Compound, System, Functional, Remark, Isotropic hyperfine parameter for ⁶⁹Ga [MHz], Gallium-69 principal hyperfine value of least magnitude [MHz], ⁶⁹Ga HFC tensor principal value of intermediate magnitude [MHz], ⁶⁹Ga hyperfine principal value (largest in magnitude) [MHz]
a-Ga-Zn-O (cation ratio Ga:Zn = 5:1), "Ga atom (neighbours O at 1.82, 1.87, 1.94 and 1.97 Å; nearest metal Ga at 2.84 Å; 1.64 Å from the defect) at an O vacancy holding one H (charge 0; as H on metal; the missing O was bonded to 3 Ga; nearest metals Ga at 1.6 Å, Ga at 1.7 Å, Ga at 1.9 Å, Zn at 3.2 Å and Ga at 3.3 Å)", LAK on r²SCAN geometries, not checked against measurements; a learned potential made the glass; the isotropic part lacks core polarization; this form is never the stable one in HSE06, 651, 619, 620, 714
non-crystalline Ga2O3, "Ga atom (neighbours O at 1.90, 2.01, 2.01, 2.05 and 2.18 Å; H at 1.73 Å; nearest metal Ga at 2.96 Å; 1.73 Å from the defect) at an O vacancy holding one H (charge 0; as H on metal; the missing O was bonded to 3 Ga; nearest metals Ga at 2.2 Å, Ga at 2.4 Å, Ga at 2.6 Å, Ga at 3.1 Å and Ga at 3.3 Å)", LAK on r²SCAN geometries, not checked against measurements; a learned potential made the glass; the isotropic part lacks core polarization; this form is never the stable one in HSE06, 38.0, 35.5, 35.7, 42.9
amorphous In-Ga-Zn-O (In:Ga:Zn = 1:3:2), "Ga atom (neighbours O at 1.80, 1.83 and 1.89 Å; nearest metal Ga at 3.17 Å; 1.89 Å from the defect) with the most spin in its sphere at an O vacancy (charge +1; the missing O was bonded to 2 Ga and 1 Zn; nearest metals Ga at 1.9 Å, Zn at 2.0 Å, Ga at 2.2 Å, Ga at 3.7 Å and Zn at 3.9 Å)", r2SCAN, not checked against measurements; a learned potential made the glass; this method's Ga and In couplings were 30 to 70% too small in two measured radicals; the isotropic part lacks core polarization; this form is never the stable one in HSE06, 858, 807, 808, 957
"InGaZnO4 (amorphous, low density, 4.75 g/cm³)", "Ga atom (neighbours O at 1.80, 1.85 and 1.90 Å; nearest metal Zn at 2.87 Å; 3.84 Å from the defect) with the most spin in its sphere at an O vacancy holding one H (charge 0; as H on metal; the missing O was bonded to 1 Ga and 3 Zn; nearest metals Ga at 1.6 Å, Zn at 1.8 Å, Zn at 2.2 Å, Zn at 3.7 Å and Zn at 3.8 Å)", r2SCAN, not checked against measurements; a learned potential made the glass; this method's Ga and In couplings were 30 to 70% too small in two measured radicals; the isotropic part lacks core polarization; this form is never the stable one in HSE06, 1666, 1600, 1607, 1790